Simulation summary

| crystal | system | theory | electronic density of states near the Fermi level (within about 0.2 eV) [states/eV per atom] |
|---|---|---|---|
| Ca₂LaAg₂Ge₂ | film with its surfaces parallel to the (112̄0) planes, around 11 Å in thickness, indices relative to the ordered structure's axes, outermost Ag exchanged for Au | r2SCAN | 0.467 |